Computed values

| formula | case | method | remark | result |
|---|---|---|---|---|
| a-In–Ga–Zn–O with cation ratio In:Ga:Zn = 4:2:3 | O atom (bonded to 1 In and 3 Zn; 2.46 Å from the defect) at an O vacancy holding two H (charge +2; as one H on metal and a hydroxyl; the missing O was bonded to 3 In; nearest metals In at 2.1 Å, In at 2.5 Å, Zn at 2.8 Å, In at 2.9 Å and Zn at 3.4 Å) | LAK on r2SCAN geometries | such values missed their lab check; a learned potential made the glass | ¹⁷O quadrupole coupling C_Q (eQV_zz/h) 3.28 MHz |
| a-In–Ga–Zn–O with cation ratio In:Ga:Zn = 1:3:2 | O atom (bonded to 3 Ga and 1 Zn; 2.71 Å from the defect) at an O vacancy (charge +2; the missing O was bonded to 1 In, 1 Ga and 1 Zn; nearest metals Zn at 1.7 Å, Ga at 2.0 Å, In at 2.3 Å, Ga at 2.6 Å and Ga at 2.8 Å) | DFT (r2SCAN) | such values missed their lab check; a learned potential made the glass | ¹⁷O quadrupole coupling C_Q (eQV_zz/h) 2.81 MHz; EFG asymmetry parameter η 0.70 |
| a-In–Ga–Zn–O with cation ratio In:Ga:Zn = 5:1:6 | O atom (bonded to 4 Zn; 3.03 Å from the defect) at interstitial H (charge -1; as H on metal; nearest metals Ga at 1.6 Å, Ga at 2.4 Å, Zn at 2.4 Å, Zn at 2.9 Å and In at 3.2 Å) | DFT (r2SCAN) | such values missed their lab check; a learned potential made the glass; usually not the lowest form at this charge | ¹⁷O quadrupole coupling C_Q (eQV_zz/h) 4.70 MHz; EFG asymmetry parameter η 0.46 |
| amorphous phase of InGaZnO₄ (270 K/ps quench) | O atom (bonded to 3 In at 2.07 to 2.13 Å), defect-free, quenched sample 1 | r2SCAN with semicore states | such values missed their lab check; a learned potential made the glass | ¹⁷O quadrupole coupling C_Q (eQV_zz/h) 4.74 MHz |